Simulation summary

## Ta2V3Si in P63/mmc
the Boltzmann equation for a metal (r2SCAN, scaled by Ziman's formula, with PBEsol's spin-orbit correction) results
phonon-limited resistivity at 77 K from the Ziman formula (r2SCAN, including any spin-orbit correction): 11.52 μΩ·cm

## CdI2-type rhodium ditelluride
the Boltzmann equation for a metal (r2SCAN, scaled by Ziman's formula, with PBEsol's spin-orbit correction) results
phonon-limited resistivity at 77 K from the Ziman formula (r2SCAN, including any spin-orbit correction): 7.35 μΩ·cm